When the intermetallic Ba2Bi(101) surface (I4/mmm) is calculated with r2SCAN+rVV10, the work function is 2.27 eV. When the intermetallic V5Cr(150) surface (Cmmm) is calculated with r2SCAN+rVV10, the work function is 3.86 eV. We ran r2SCAN+D4 on the (01-15) surface of yttrium copper selenide Y2Cu2Se (R-3m) and found that its work function is 3.38 eV. We ran r²SCAN on the (10-10) surface of indium zirconium nitride InZr3N2 (P6_3/mmc) and found that its work function is 3.40 eV. When the (041) surface of Sr7In3N2 (Cmmm) is calculated with r²SCAN, the work function is 2.45 eV. We ran GGA-PBEsol on the intermetallic SrNiIn4(112) surface (Cmcm) (non-spin-polarized) and found that its work function is 3.78 eV. When the Sc2AsSe(10-12) surface (P6_3/mmc) is calculated with r²SCAN, the work function is 2.92 eV. We ran r²SCAN on the (20-21) surface of scandium selenide ScSe (P6_3/mmc) and found that its work function is 3.08 eV. We ran r²SCAN on the (151) surface of Nb2B3 (Cmcm) and found that its work function is 3.93 eV. We ran r²SCAN on the intermetallic MnCoGa2(102) surface (P4/mmm) and found that its work function is 4.65 eV. When the (112) surface of TiRhAs (Pnma) is calculated with GGA-PBEsol, the work function is 4.47 eV. We ran r²SCAN on the (321) surface of Y12Ni6Cd (Im-3) and found that its work function is 3.25 eV. We ran r²SCAN on the (001) surface of Fe3Pd8 (I4/mmm) and found that its work function is 4.63 eV. We ran GGA-PBEsol on the intermetallic Ca3Pd2Ga2(210) surface (Pbcm) and found that its work function is 3.05 eV. We ran r²SCAN on the (015) surface of vanadium boride V3B4 (Immm) and found that its work function is 4.73 eV. We ran r²SCAN on the (11-20) surface of CoTi3S6 (R-3) and found that its work function is 5.43 eV.